Computed values

1. orthorhombic Sn5CdO6 [No. 25], +1% biaxial strain in the (001) plane, other dimensions held: PBE+D3(BJ) strain-induced change in total energy 1.135 meV atom⁻¹, mean in-plane stress (negative in compression) 1.284 GPa
2. SnSi3 [P3m1], +2.4% uniaxial strain along [1-100]: LDA strain-induced change in total energy 5.193 meV atom⁻¹, σ (uniaxial, tension positive) 3.171 GPa
3. BiTeCl, 2D form, -0.8% uniaxial strain along a shortest lattice vector: GGA-PBEsol strain-induced change in total energy 0.473 meV atom⁻¹, uniaxial stress (tension positive) -0.238 N/m
4. rhombohedral Al2PAs [No. 160], +1% biaxial strain in the (0001) plane, other dimensions held: PET-MAD-S 1.6 (machine-learned potential) strain-induced change in total energy 2.512 meV atom⁻¹, mean in-plane stress (negative in compression) 1.785 GPa
5. ZrRuN2 [R-3m], -3% uniaxial strain along [11-20]: SevenNet-0+D3(BJ) (machine-learned potential) strain-induced change in total energy -1.047 meV atom⁻¹, σ (uniaxial, tension positive) 1.852 GPa
6. orthorhombic Ti2Ta2Ru5Al [No. 38], +2% uniaxial strain along [001], other dimensions held: GGA-PBEsol strain-induced change in total energy 6.524 meV atom⁻¹, σ (uniaxial, tension positive) 7.452 GPa
7. tetragonal Ba3ZrTi2O9 [No. 99], +2% biaxial strain in the (001) plane: rigid-ion Morse (force field) (remark: doubtful) strain-induced change in total energy 9.336 meV atom⁻¹, mean in-plane stress (negative in compression) 5.312 GPa
8. MnCoSn4 [I422], +1.5% biaxial strain in the (110) plane: MACE-MPA-0 (machine-learned potential) strain-induced change in total energy 4.109 meV atom⁻¹, mean in-plane stress (negative in compression) 2.176 GPa
9. wurtzite AlN, +3.38% shear strain between [1-100] and [0001]: GGA-PBEsol strain-induced change in total energy 4.157 meV atom⁻¹, shear stress 3.767 GPa
10. cubic Cd3HgTe4 [No. 215], +1% biaxial strain in the (001) plane: Stillinger-Weber (force field) strain-induced change in total energy 1.230 meV atom⁻¹, mean in-plane stress (negative in compression) 0.576 GPa
11. tetragonal Ba2ZrPbO6 [No. 123], +2.4% biaxial strain in the (001) plane: GGA-PBEsol strain-induced change in total energy 15.47 meV atom⁻¹, mean in-plane stress (negative in compression) 6.526 GPa
12. Pb3GeSSe2Te, 2D form, +0.75% uniaxial strain along a shortest lattice vector: PET-MAD-S 1.6 (machine-learned potential) strain-induced change in total energy 0.135 meV atom⁻¹, uniaxial stress (tension positive) 0.143 N/m
13. InGa2AlO6 [Cm], +2.25% shear strain between [001] and [010]: GGA-PBE strain-induced change in total energy 0.647 meV atom⁻¹, shear stress 0.785 GPa
14. cubic Ca3CTe [No. 221], -1.5% uniaxial strain along [001]: GGA-PBEsol strain-induced change in total energy 1.628 meV atom⁻¹, σ (uniaxial, tension positive) -1.539 GPa
15. tetragonal Pb2SeS [No. 123], +0.8% uniaxial strain along [001]: CHGNet 0.3.0 (machine-learned potential) strain-induced change in total energy 0.082 meV atom⁻¹, σ (uniaxial, tension positive) 0.105 GPa
16. Ge3Si2 [R-3m], +2.4% biaxial strain in the (0001) plane, other dimensions held: GFN1-xTB (tight binding) strain-induced change in total energy 13.81 meV atom⁻¹, mean in-plane stress (negative in compression) 3.655 GPa
17. wurtzite BeO [No. 186], +1.12% shear strain between [0001] and [11-20]: GGA-PBE strain-induced change in total energy 0.742 meV atom⁻¹, shear stress 2.767 GPa
18. trigonal Sr3GeS [No. 156], +3% biaxial strain in the (0001) plane: GGA-PBEsol strain-induced change in total energy 9.228 meV atom⁻¹, mean in-plane stress (negative in compression) 1.638 GPa
19. HfTiC2 [R-3m], -1.5% biaxial strain in the (0001) plane: PET-OMat-S (machine-learned potential) strain-induced change in total energy 7.905 meV atom⁻¹, mean in-plane stress (negative in compression) -7.624 GPa
20. trigonal Co3Cu2 [No. 164], +1.2% uniaxial strain along [0001]: MEAM (force field) strain-induced change in total energy 1.166 meV atom⁻¹, σ (uniaxial, tension positive) 2.733 GPa
21. tetragonal EuTa2O6 [No. 123], -0.8% biaxial strain in the (001) plane: PET-OMat-S (machine-learned potential) strain-induced change in total energy 2.374 meV atom⁻¹, mean in-plane stress (negative in compression) -3.423 GPa
22. orthorhombic Nb3CrN4 [No. 44], -1% biaxial strain in the (010) plane: RPBE (remark: doubtful: it includes the strain energy of another functional's geometry) strain-induced change in total energy 18.40 meV atom⁻¹
23. ZrSSe [C2/m], +0.75% uniaxial strain along [010]: PET-OMat-S+D3(BJ) (machine-learned potential) strain-induced change in total energy 0.424 meV atom⁻¹, σ (uniaxial, tension positive) 0.792 GPa
24. rhombohedral Fe4SnSi3 [No. 146], +1% uniaxial strain along [0001]: SevenNet-0 (machine-learned potential) strain-induced change in total energy 0.537 meV atom⁻¹, σ (uniaxial, tension positive) 1.370 GPa
25. Ge-III, +1.2% uniaxial strain along [110]: Tersoff (force field) strain-induced change in total energy 0.642 meV atom⁻¹, σ (uniaxial, tension positive) 0.786 GPa
26. trigonal MgCd5S3Se3 [No. 156], -1.5% biaxial strain in the (0001) plane: GGA-PBE strain-induced change in total energy 3.623 meV atom⁻¹, mean in-plane stress (negative in compression) -1.288 GPa
27. Hf2TiGeO8 [Cm], +0.5% biaxial strain in the (001) plane: r²SCAN strain-induced change in total energy 0.546 meV atom⁻¹, mean in-plane stress (negative in compression) 1.654 GPa
28. tetragonal Li4NbO4 [No. 87], +0.5% biaxial strain in the (001) plane: GGA-PBEsol strain-induced change in total energy 0.201 meV atom⁻¹, mean in-plane stress (negative in compression) 0.701 GPa
29. orthorhombic Al2ZrO5 [No. 63], +3% biaxial strain in the (001) plane, other dimensions held: PET-OMat-S (machine-learned potential) strain-induced change in total energy 24.36 meV atom⁻¹, mean in-plane stress (negative in compression) 10.59 GPa
30. rhombohedral CoNiSi4 [No. 166], -2.4% uniaxial strain along [0001]: PET-MAD-S 1.6 (machine-learned potential) strain-induced change in total energy 6.338 meV atom⁻¹, σ (uniaxial, tension positive) -6.762 GPa
31. GeSi5 [Cm], +2.4% biaxial strain in the (001) plane: GGA-PBEsol strain-induced change in total energy 14.16 meV atom⁻¹, mean in-plane stress (negative in compression) 4.175 GPa
32. tetragonal K2Si2O5 [No. 88], -1% biaxial strain in the (110) plane: PET-OMAD-S (machine-learned potential) strain-induced change in total energy 0.632 meV atom⁻¹, mean in-plane stress (negative in compression) -0.542 GPa